Calculated properties

We ran r2SCAN on r2SCAN+rVV10 geometries on a surface O atom (bonded to 2 Si, and to Zr of the adsorbate; 1.4 Å below the adsorbate-free surface's top heavy atom) beside reacted Zr(NEtMe)4 (split into C9H24N3Zr (on O and Si) and C3H8N (on Si)) on dried amorphous SiO2, with strained, exposed Si and 1.4 free OH per nm² (coverage 0.69 per nm²) (remark: one small patch, and a learned potential made the glass; the surface is metastable, as it has a lower form; other products may be lower) and found that its Bader charge of O (ground state) is -1.62 e and its Bader charge of O (with the core hole, counting its charge) is -0.94 e. We ran r2SCAN on r2SCAN+rVV10 geometries on a surface O atom (bonded to Al, and to Si of the adsorbate; 1.0 Å above the adsorbate-free surface's top heavy atom) beside reacted SiHCl3 (split into Cl2HSi (on Al and O) and Cl (on Al)) on bare α-Al2O3(0001) (coverage 0.73 per nm²) (remark: other products may be lower) and found that its Bader charge of O (ground state) is -1.60 e and its Bader charge of O (with the core hole, counting its charge) is -0.91 e. When the Al_Ga-Al_Zn associate in monoclinic ZnGaInO4 (P2/m) (net charge +1, row-wise ordering of Ga and Zn atoms) is calculated with r2SCAN meta-GGA, the Bader charge of O (one atom 0.8 Å from the defect's centre) is -1.57 e, the Bader charge of O (mean over 2 atoms 2.4 Å from the defect's centre) is -1.44 e, the Bader charge of O (mean over 2 atoms 2.5 Å from the defect's centre) is -1.42 e, the Bader charge of O (one atom 2.6 Å from the defect's centre) is -1.36 e, the Bader charge of O (one atom 2.7 Å from the defect's centre) is -1.34 e and the Bader charge of Ga (mean over 2 atoms 2.8 Å from the defect's centre) is 1.92 e. We ran r2SCAN on r2SCAN+rVV10 geometries on a surface O atom (bonded to 4 Hf; 2.9 Å below the surface's top heavy atom; one of 8 alike) of aminated monoclinic HfO2(001) (bridging NH2: 3.8 nm⁻², bridging OH: 3.8 nm⁻²) (remark: the surface is metastable, as it has a lower form) and found that its Bader charge of O (ground state) is -1.34 e, its Bader charge of O (with the core hole, counting its charge) is -0.82 e and its range of the initial-state O 1s shifts over the like atoms (highest less lowest) is 0.11 eV.